HSE06, as a correction to r2SCAN gives AuIn3O6(110) surface (space group P-1, no. 2) an ionization energy I from DFT-HSE06 of 7.18 eV and a depth of the HSE06 conduction band minimum below the vacuum level of 4.60 eV.
HSE06, as a correction to r2SCAN predicts that SrCa2O3(10-12) surface (space group P-3m1, no. 164) has an ionization energy I from DFT-HSE06 of 4.77 eV and a depth of the HSE06 conduction band minimum below the vacuum level of -0.22 eV.